Computed values

Crystal, Symmetry, System, Method, Median free path of the heat carriers [nm], Median phonon group velocity (heat-carrying modes) [km s⁻¹], Thermal-conductivity-weighted median phonon lifetime [ps]
CuSO4, C2/c, at 300 K, DFT (r2SCAN), 32, 2.9, 9.7
BaMn2P2, I4/mmm, at 600 K, DFT (r2SCAN), 10, 2.3, 5.4
ZrRuIrGa, F-43m, at 600 K, DFT (r2SCAN), 16, 2.5, 6.1
PbS, Pnma, at 300 K, r2SCAN+rVV10, 8.5, 1.5, 6.8
IrSe2F, R3m, at 600 K, r2SCAN+rVV10, 26, 2.6, 8.6
LiSr3As2H, Pnma, at 300 K, DFT (r2SCAN), 19, 2.2, 9.5
Ba7Ge(BO3)6, R-3, at 300 K, DFT (r2SCAN), 18, 2.0, 7.8
BaAu2GeS4, I222, at 600 K, r2SCAN+rVV10, 6.5, 1.3, 5.0